First-principles data

| Crystal | Space group | Theory | Result |
|---|---|---|---|
| orthorhombic Ge3 La2 Li2 (1 1 2) surface | Cmcm | r²SCAN | surface formation energy 0.91 J/m^2 |
| orthorhombic O2 Pb1 Pt1 | Imma | r²SCAN | mean atomic volume 15.4 Å3/atom |